DFT results

With HISS + transition-state theory with r²SCAN prefactors, we obtain for V_O in a-In-Ga-Zn-O (In:Ga:Zn = 2:1:3) (site-averaged) (remark: a learned potential made the glass; not checked against measurements) a log10 of the lowest-barrier hop's rate per second (charge +2, the vacancy moves, at 100 °C) of 3.9 and a log10 of the lowest-barrier hop's rate per second (charge +2, the vacancy moves, at 250 °C) of 6.5.
Calculations on an Ag_Zr center in monoclinic ZrO2 (charge 0, spin 1/2, about C1 symmetry, nucleus: Zr with 7 O at 2.08 to 2.18 Å, 2.08 Å from the atom with the most spin) with r²SCAN on HSE06 geometries (remark: a lower, rearranged state exists; the isotropic part lacks core polarization; in a test radical the isotropic part was over 25% off the all-electron value) yield an axial ⁹¹Zr hyperfine coupling b (A∥ = a + 2b) of -0.52 MHz.